Calculated properties

Within PET-MAD (a learned potential), the Ru (11-21) GB + 2 S (interstitial, sites 1 and 3) is found to have a segregation energy per defect of -0.953 eV, a boundary energy of -0.773 J/m² and an excess volume of 1.34 Å.
Within PET-MAD (a learned potential), a Σ3(111) grain boundary in Mo, second form, with its roomy atom taken out is found to have a segregation energy per defect of 0.135 eV, a boundary energy of 3.45 J/m² and an excess volume of 0.545 Å.
the Rh Σ11(113) GB with H segregated to interstitial site 1 in a 2× supercell was studied in r2SCAN (VASP, on a learned potential's structure, mesh ang: 32), where its segregation energy per defect equals -0.164 eV and its boundary energy equals 0.39 J/m².
a Σ3(111) grain boundary in Mo with S at both interstitial site 1 and the tight substitutional site was studied in PET-MAD (a learned potential), where its segregation energy per defect equals -1.31 eV and its excess volume equals 1.37 Å.
Within r²SCAN, the Ru (10-12) GB + 2 O (interstitial, sites 1 and 3) is found to have a segregation energy per defect of -1.97 eV, a boundary energy of -2.67 J/m², an excess volume of 1.21 Å and a specific resistance of 0.9881 fΩ m².
Within PET-OMATPES (a learned potential), a Σ5(210) boundary in Co with B segregated interstitially at both position 1 and position 2 is found to have a segregation energy per defect of -1.68 eV, a boundary energy of -2.40 J/m² and an excess volume of 0.715 Å.
a Σ9(114) boundary in copper with sulfur segregated to interstitial site 1 was studied in PET-MAD (a learned potential), where its segregation energy per defect equals 0.0730 eV, its boundary energy equals 0.728 J/m² and its excess volume equals 0.845 Å.
Within PET-MAD (a learned potential), a Σ19(116) grain boundary in tungsten decorated with chlorine interstitials at sites 1 and 2 is found to have a segregation energy per defect of -2.83 eV, a boundary energy of -0.493 J/m² and an excess volume of 1.02 Å.
a Σ5(310) copper grain boundary with co-segregated interstitial sulfur (site 1) and interstitial carbon (site 2) was studied in PET-MAD (a learned potential), where its segregation energy per defect equals -0.673 eV, its boundary energy equals -0.122 J/m² and its excess volume equals 1.26 Å.
Within r²SCAN, a Σ5(310) molybdenum grain boundary with carbon segregated to interstitial site 3 in a 2-fold supercell is found to have a segregation energy per defect of -2.54 eV, a boundary energy of 0.543 J/m², an excess volume of 0.351 Å and a specific resistance of 1.007 fΩ m².
Within r2SCAN (VASP, on a learned potential's structure, mesh ang: 32), the Cu Σ7(123) GB with C interstitials at sites 1 and 2 is found to have a segregation energy per defect of -0.811 eV and a boundary energy of -0.11 J/m².
the Ru (10-12) GB with interstitial C (site 2, 2× supercell) was studied in r²SCAN, where its segregation energy per defect equals -0.944 eV, its excess volume equals 0.227 Å and its specific resistance equals 0.5465 fΩ m².